Formula & Space group & Case & Method & Result \\
\hline
Zn6S5Se & Cm & neutral S vacancy (site 1 of 5), 36-atom cell & HSE06 hybrid DFT & calculated largest spacing between adjacent energy levels near the Fermi level 2.485 eV; calculated ε(lowest unoccupied) − ε(highest occupied) 2.485 eV \\
Ga2PBi & I-42d & (110) surface, 4.2 Å film & WC & ionization potential (IP) 4.94 eV \\
AuPtCa$_{4}$ & P4/mmm & (101) facet, d$_{slab}$ = 4.0 Å & HSE06 hybrid DFT & calculated VBM–CBM gap 0.00 eV \\
NiRhY$_{3}$ & P2$_{1}$/m & (010) facet, d$_{slab}$ = 3.9 Å & DFT (PBEsol) & work function 2.86 eV \\